DFT results

LDA predicts that AuH4WNTe4 (I-4) (remark: doubtful: it includes the strain energy of another functional's geometry) has an E_f of -0.16 eV atom⁻¹. LDA gives Bi2In2Sb2Se9 (C2/m) (remark: doubtful: it includes the strain energy of another functional's geometry) an E_f of -0.39 eV atom⁻¹. SevenNet-l3i5 (machine-learned potential) gives Al2BNP2 (Cm) an E_f of -0.62 eV atom⁻¹. r2SCAN gives La12Sn3Al (P4/mmm) an E_f of -0.48 eV atom⁻¹. TPSS predicts that Mg2PbO4 (C2/m) has an E_f of -1.93 eV atom⁻¹. GAM predicts that MgPb5Se2Te4 (P3m1) has an E_f of -0.30 eV atom⁻¹. AM05 gives InGeSb (Cm) (remark: doubtful: it includes the strain energy of another functional's geometry) an E_f of 0.10 eV atom⁻¹. vdW-DF2 gives Sr2LuFeO6 (Fm-3m) an E_f of -2.84 eV atom⁻¹.